[optPBE-vdW] RhCo₂ (P4/nmm): magnetic moment = 1.1 μ_B/atom
[HSE06 hybrid DFT] NiAs-type BaO, (10-10) slab, 9.7 Å thin film: calculated min. direct gap = 1.729 eV; vs expt.: bulk BaO (NaCl type, Fm-3m): smallest direct gap = 3.98 eV (single crystal, 2 K, direct gap at X point)
[PET-OMAD-S (machine-learned potential)] SrLaAg₂Ge₂ (P-3m1) (remark: doubtful: it relaxed to a cell whose proportions differ from the given one's by over 8%): minimum optical phonon frequency ω_min at the Γ point (imaginary modes negative) = 54.70 cm-1
[DFT-LDA] CsAuC2 (P4/mmm), (110) surface, 16.7 Å film: electron affinity (EA) = 3.1 eV